Computed values

| crystal | space group | case | theory | E_vac − EF [eV] |
|---|---|---|---|---|
| Zn4CoHf5(110) slab | P4/mmm, No. 123 | 9.1 Å thin film | v2-sregTM | 4.35 |
| ReWS4 | Pmmn, No. 59 | 2D slab, 1L | DFT-HSE06 | 4.43 |
| ZrCoCu2 | I4/mmm | (100) surface, 7.2 Å film | DFT (LDA) | 4.42 |
| Mg5Sc3 | I4/mmm | (100) surface, 10.0 Å film | DFT-r2SCAN | 3.68 |
| Ta5Mo4Pt | P4/mmm | (110) surface, 4.6 Å film | DFT-r2SCAN | 4.56 |
| MoSi3C4(010) slab | Cm, No. 8 | 7.7 Å thin film | DFT-PBEsol | 4.63 |
| ScZrRuCo | F-43m | (110) surface, 6.7 Å film | DFT-PBEsol | 4.24 |
| Sn2Al3PtCa3(10-10) slab | P-62m, No. 189 | 12.5 Å thin film | vdW-DF3-opt1 | 3.45 |